DFT results

According to LDA, the Mo-Pt-Ni compound Mo₂Pt₃Ni (P-6m2) has a formation energy of -0.15 eV/atom.
According to HSE, tantalum titanium carbide (Ta₅Ti₃C₄) (Cm) has a formation energy of -0.77 eV/atom.
According to r²SCAN, titanium aluminum indium nitride (Ti₆AlIn₂N₃) (C2/m) has a formation energy of -1.19 eV/atom.
According to PET-MAD-S 1.6 (machine-learned potential), silver bismuth selenide (AgBiSe) (Pnma) has a formation energy of -0.11 eV/atom.
According to HSE, magnesium cadmium zinc oxide (Mg₄CdZnO₆) (P-3m1) has a formation energy of -2.28 eV/atom.
According to GGA-PBEsol, InAl₃P₃As (Pmm2) has a formation energy of -0.44 eV/atom.
At the GGA-PBEsol level, Cd₃SeTe₂ (Immm) shows a formation energy of -0.32 eV/atom.
According to r²SCAN, GaAl₃P₃As (Amm2) has a formation energy of -0.66 eV/atom.